Simulation summary

Formula, Space group, Case, measured, Functional, Bulk elastic modulus [GPa]
cubic LaPtSn, F-43m, -, -, MACE-MPA-0 (machine-learned potential), 75
CoNi, Pmma, at 20 GPa, -, PBEsol, 329
tetragonal AuCu2Ag, P4/mmm, -, -, LDA, 174
BaLa2Se3, P-3m1, -, -, PBEsol, 63
hexagonal InBi2, P6/mmm, -, -, PBEsol, 50
tetragonal AgIn2BiSe2, I-4m2, -, -, PET-MAD-S 1.6 (machine-learned potential), 43
monoclinic W2Pt4Ni3, C2/m, -, -, PET-OMat-S (machine-learned potential), 254
LaCdPO, R-3m, -, -, PBEsol, 89
rock-salt SrO, -, -, "bulk modulus = 89.28 GPa (298 K, isothermal)", LDA, 104
cubic Rh21B6Sn2, Fm-3m, -, -, MACE-MPA-0 (machine-learned potential), 247
hexagonal IrSi, P63/mmc, -, -, optB88-vdW, 212
tetragonal ordered Mg0.5Cd0.5Se, P-4m2, -, -, AM05, 47
rhombohedral La2SnI2, R-3m, -, -, PET-OMat-S+D3(BJ) (machine-learned potential), 20
tetragonal MnGe2, I4/mmm, -, -, PET-OMat-S (machine-learned potential), 144
monoclinic Cu2P2O7, P21/c, -, -, PET-OMat-S (machine-learned potential), 91
triclinic Pt4PdFe7, P-1, -, -, EAM (force field), 190